DFT results

1. adsorbate-free Ni(111) surface, ordered monolayer of the thiol C8H18S (R-SH → RS* + ½ H2, R = octyl), 3.85 molecules/nm², 1 per cell: rev-vdW-DF2 (remark: this kind of calculation missed its lab check; such tilts were far too large) tilt of the tails from the surface normal 52 degrees